Computed values

MoTaSe₄ (space group P6̄m2) by LDA => DOS within ~0.2 eV of E_F 0.437 states/eV per atom
ordered W₀.₇₅Mo₀.₂₅S₂ (space group P6̄m2), (0001) plane strained biaxially by +4.5% by PET-OMAD-S+D3(BJ) (machine-learned potential) => cell volume per atom 17.7 A^3/atom
Ti₂WGe₆ (space group C222), (001) plane strained biaxially by -1.5% by r2SCAN => calculated bandgap 0.00 eV
SnZnPF (space group P4/mmm) by LDA+U (remark: doubtful) => average v_F 8.552 10⁵ m/s
wurtzite silicon carbide, initial structure: wurtzite by r2SCAN+D3(BJ) => E − E(P63mc, form 1) 4.01 meV/atom
titanium disulfide (space group Fm3̄m), cell parameters taken from ZrS₂ by RPBE (remark: doubtful) => DOS within ~0.2 eV of E_F 0.915 states/eV per atom
TiPd4Te6Se4 (space group P3m1) by rev-vdW-DF2 => DOS within ~0.4 eV of E_F 0.509 states/eV per atom
ScBN₂ (space group Cm), (001) plane strained biaxially by -2% by CHGNet 0.3.0 (machine-learned potential) => cell volume per atom 9.5 A^3/atom